Computed values

Task: estimate the r2SCAN+rVV10 result for a surface O atom (bonded to Si, and to Zr of the adsorbate; 0.2 Å above the adsorbate-free surface's top heavy atom) beside the adsorbed product of the step O-Zr(MeCp)2(OMe)* + O3 → O-Zr(MeCp)(OMe)(MeCpO3)* (earlier: Zr(MeCp)2Me(OMe) binds at O-H and loses Me as CH4) on α-cristobalite SiO$_{2}$(101) with 4.9 Q³ silanols/nm² (coverage 0.61 per nm²) (remark: the product may have lower forms).
Answer: bond length O-Si 1.61 Å and bond length O-Zr (to the adsorbate) 1.96 Å